r²SCAN gives the (001) surface of Pd3Zn5 in Cmmm, #65 (Pd2Zn2-terminated, with PdZn3 beneath) a vacuum work function of 4.47 eV.
r²SCAN gives the (001) surface of EuPd2P2 in I4/mmm, #139 (terminated by half a plane of P, with Eu beneath) a vacuum work function of 3.40 eV.
r²SCAN predicts that the (101) surface of YRu2Ge2 in I4/mmm, #139 (terminated by half a plane of Y, with Ru beneath) has a vacuum work function of 3.78 eV.
r²SCAN predicts that the (001) surface of V3SiC in Cmcm, #63 (VSi-terminated, with V beneath) has a vacuum work function of 4.23 eV.
r²SCAN gives the (100) surface of Er2Mo2C3 in C2/m (ending in Er over Mo) a vacuum work function of 3.98 eV.
r2SCAN+rVV10 gives the (01-1) surface of BaAg2VSe3S in P1 (ending in Se over Ag and Se) a vacuum work function of 5.27 eV.
r²SCAN gives the (100) surface of Nb3Cr3C in Fd-3m, #227 (terminated by half a plane of Cr2C2, with 2 Cr beneath) a vacuum work function of 4.45 eV.
r²SCAN gives the (100) surface of MoCr2MnAl2 in P4mm, #99 (CrMnAl-terminated, with MoCrAl beneath) a vacuum work function of 3.78 eV.
r²SCAN predicts that the (101) surface of SrAu3Al2 in Pnma (ending in 2 Au over Sr and 2 Al) has a vacuum work function of 3.08 eV.
r²SCAN gives the (110) surface of La2MgPd2 in P4/mbm (ending in Pd over La2Pd2) a vacuum work function of 3.75 eV.
r²SCAN predicts that the (001) surface of Co2Ir in Cm, #8 (Co-terminated, with Ir and Co beneath) has a vacuum work function of 5.06 eV.
r2SCAN+rVV10 gives the (001) surface of Cr2TiTe4 in C2/m, #12 (Cr-terminated, with Te beneath) a vacuum work function of 4.03 eV.
r²SCAN gives the (100) surface of LaMg4Rh in Pmma, #51 (Mg-terminated, with Mg and LaMgRh beneath) a vacuum work function of 3.22 eV.
r²SCAN gives the (100) surface of Sc3Mg2 in P4/mmm, #123 (terminated by 5 Sc, with ScMg4 beneath) a vacuum work function of 3.07 eV.
r2SCAN+rVV10 gives the (20-1) surface of Sc5SbTe5 in C2/m, #12 (Sc2Te3-terminated, with Sc3SbTe2 beneath) a vacuum work function of 3.89 eV.
r²SCAN predicts that the (100) surface of antiperovskite manganese copper nitride in Pm-3m, #221 (MnCu-terminated, with Mn2N beneath) has a vacuum work function of 4.13 eV.
r²SCAN predicts that the (10-11) surface of Zr5FeSb3 in P63/mcm (ending in Sb over Zr) has a vacuum work function of 3.82 eV.
r²SCAN predicts that the (001) surface of Sr3Ga3Al in C2/m, #12 (SrGa-terminated, with SrGa, SrGa and SrGa beneath) has a vacuum work function of 2.88 eV.
r²SCAN predicts that the (111) surface of ScCo3C in Pm-3m (ending in C over ScCo3) has a vacuum work function of 4.44 eV.
r²SCAN predicts that the (011) surface of La4PdAu3 in Pmm2, #25 (terminated by half a plane of Au, with Au and La beneath) has a vacuum work function of 3.39 eV.
r²SCAN predicts that the (101) surface of ScTiCu4In2 in P4/mmm, #123 (ScTi-terminated, with Cu beneath) has a vacuum work function of 2.96 eV.
r²SCAN predicts that the (100) surface of TiCoPtZn in F-43m (ending in half a plane of CoPt over TiZn) has a vacuum work function of 4.28 eV.
r²SCAN predicts that the (211) surface of Cu2InO4 in I4_1/a, #88 (Cu-terminated, with O beneath) has a vacuum work function of 5.57 eV.
r²SCAN predicts that the (001) surface of CaNiIn5 in P4/mmm, #123 (CaIn-terminated, with 2 In beneath) has a vacuum work function of 3.13 eV.